{"compound": "α-quartz SiO₂", "system": "Os-on-Si substitution (Os_{Si}), charge +1, spin 1/2, about C2 symmetry, nucleus: O with 1 Si at 1.67 Å and 1 Os at 1.83 Å, 1.83 Å from the atom with the most spin, mean of 2 alike", "method": "HSE", "PAW-sphere p spin population of the atom [electrons]": 0.062}
{"compound": "o-HfO₂", "space_group": "Pca2₁, #29", "system": "Si-on-Hf substitution (Si_{Hf}), charge -1, spin 1/2, about C1 symmetry, nucleus: O with 3 Hf at 2.06 to 2.12 Å, 2.79 Å from the atom with the most spin", "method": "HSE", "remark": "the electron may be partly the host's own", "PAW-sphere p spin population of the atom [electrons]": 0.015}